elpasolite (dipotassium sodium hexafluoroaluminate); DFT-PBE (remark: doubtful); hole conductivity effective mass (directional harmonic mean) 4.041 m₀
rhombohedral La3ScO6 [R3]; DFT-PBEsol (remark: doubtful); hole conductivity effective mass (directional harmonic mean) 2.286 m₀
rhombohedral CaZnSeTe [R3m]; DFT-PBEsol (remark: doubtful); hole conductivity effective mass (directional harmonic mean) 0.379 m₀
orthorhombic GeSiO4 [Cmmm], -1% biaxial strain in the (001) plane; DFT (LDA); hole conductivity effective mass (directional harmonic mean) 1.219 m₀; E_strain 2.653 meV atom⁻¹; mean in-plane stress σ_∥ (positive = tensile) -5.093 GPa
Al3B4N7 [Cm], at 4 GPa; r2SCAN+rVV10; hole conductivity effective mass (directional harmonic mean) 1.152 m₀
orthorhombic KLaHfTiO6 [Pmm2], +2.4% biaxial strain in the (100) plane; DFT-PBEsol (remark: doubtful); hole conductivity effective mass (directional harmonic mean) 1.855 m₀; E_strain 12.27 meV atom⁻¹
tetragonal SnMgO2 [P4mm]; mBJ; hole conductivity effective mass (directional harmonic mean) 1.931 m₀
monoclinic Ga8P3As5 [P2], -2.25% uniaxial strain along [100], other dimensions held; DFT (r2SCAN); hole conductivity effective mass (directional harmonic mean) 0.180 m₀; E_strain 5.758 meV atom⁻¹; uniaxial normal stress (compression negative) -3.674 GPa